Simulation summary

1. Sc$_2$Ge$_3$S$_3$Te$_3$ (space group No. 160), manganese incorporated on the scandium sublattice (Mn$_{Sc}$) (3-fold site), sublattice concentration 1/6: LDA average DOS within approximately ±0.4 eV of the Fermi level 0.171 states/eV per atom, near-E$_F$ spin polarization -7.82 %, total spin moment per cell 4.997 Bohr magnetons, maximum local spin moment 4.605 Bohr magnetons
2. Ga$_3$Al$_2$N$_4$P (space group No. 8): r2SCAN cell parameter a 10.86 Å, b lattice parameter 3.284 Å, c lattice constant 8.047 Å
3. W$_2$TiMoTe$_8$ (space group No. 156), neutral tungsten monovacancy (V$_{W}$) (site 2 of 2), 36-atom cell, chemical potentials of the pure elements: rev-vdW-DF2 (remark: doubtful: it includes the strain energy of another functional's geometry) energy of formation 2.8 eV
4. (010) La$_6$GeSe$_5$ surface (space group No. 12), thickness t = 6.4 Å: r2SCAN mean nearest-neighbour distance 3.003 Å, film thickness (nucleus to nucleus) 4.371 Å, minimum atomic pair distance r$_{min}$ 2.935 Å
5. Ge$_4$SSe$_3$ (space group No. 11), 2D sheet, 1-layer: rVV10 cleaving energy 0.5 J/m2
6. Li$_2$Y$_2$IBr$_7$ (space group No. 8): PET-MAD-S 1.6+D3(BJ) (machine-learned potential) formation energy from the elements -2.1 eV/atom
7. Ta4Co3Ru5Al4 (space group P-43m): PBEsol average DOS within approximately ±0.4 eV of the Fermi level 0.456 states/eV per atom, near-E$_F$ spin polarization 30.81 %, maximum local spin moment 0.818 Bohr magnetons, ΔE$_{mix}$ vs. Fm$\bar{3}$m TaCo$_2$Al and Fm$\bar{3}$m TaRu$_2$Al 55.89 meV per atom
8. PrNi2Ge2 (space group I4/mmm), Sr substituting for Pr, 1 in 5: PBEsol (remark: doubtful) average DOS within approximately ±0.4 eV of the Fermi level 1.605 states/eV per atom, total spin moment per cell 8.275 Bohr magnetons